| Crystal | Case | Theory | Remark | Result |
|---|---|---|---|---|
| surface-hydroxylated α-Al2O3(1-102) with both non-bridging (4.1 nm⁻²) and bridging (4.1 nm⁻²) OH | band of the antisymmetric Si-C stretch of CH3 bonded to Si (mixed with the rock of CH3 bonded to Si; one mode per cell) at the reacting site after the step O-H* + SiMe3(NMe2) → O-SiMe3* + HNMe2, 1.2 nm² surface cell | rev-vdW-DF2 | not checked against measurements; the product may have lower forms | out-of-plane IR intensity per cell 0.4 km/mol |
| (101)-oriented alpha-cristobalite SiO2 with 4.9 Q3 Si-OH surface sites per nm² | band of the rock of CH3 bonded to N (mixed with the antisymmetric deformation of CH3 bonded to N; Si-N stretch of N bonded to two C and Si; the highest in wavenumber of 4 such; one mode per cell) at the reacting site after the step Hf-O-H* + SiH(NMe2)3 → Hf-O-SiH(NMe2)2* + HNMe2 (earlier: HfCl4 binds at O-H and loses Cl as HCl, then H2O replaces the grafted group's Cl with OH, releasing HCl (three times)), 1.6 nm² surface cell | PBEsol | not checked against measurements; the product may have lower forms; rough, from few k-points | IR intensity per cell summed over both in-plane directions 96 km/mol |
| β-Si3N4(0001) with surface densities of 6.0 nm⁻² for NH2 and 6.0 nm⁻² for NH | band of the antisymmetric Si-N stretch of N bonded to Hf and two Si (one mode per cell) at the reacting site before the step N-H* + N-Hf(NH2)3* → (N)2Hf(NH2)2* + NH3 (earlier: HfCl4 binds at N-H and loses Cl as HCl, then NH3 replaces the grafted group's Cl with NH2, releasing HCl (three times)), 1.5 nm² surface cell | PBEsol | not checked against measurements | out-of-plane IR intensity per cell 50 km/mol |
| amorphous InGaZnO4 with 6.9 OH per nm² | band of the Sn-O stretch of O bonded to Ga, In and Sn (mixed with the In-O stretch of O bonded to Ga, In and Sn; Ga-O stretch of O bonded to Ga, In and Sn; one mode per cell) at the reacting site after the step O-SnMe3* + H2O → O-SnMe2(OH)* + CH4 (earlier: SnMe4 binds at O-H and loses Me as CH4), 1.2 nm² cell | r2SCAN+rVV10 | not checked against measurements; one small patch, and a learned potential made the glass; the product may have lower forms | out-of-plane IR intensity per cell 1.1 km/mol |
| H-passivated Si(100)-2×1 surface made up of H–Si–Si–H dimers | band of the bend of SiH bonded to three Si (8 modes per cell) at the reacting site after the step Si-H* + Hf(MeCp)2Me(OMe) → Si-Hf(MeCp)2(OMe)* + CH4, 1.2 nm² surface cell | PBEsol | not checked against measurements; the product may have lower forms; rough, from few k-points | IR intensity per cell summed over both in-plane directions 2200 km/mol |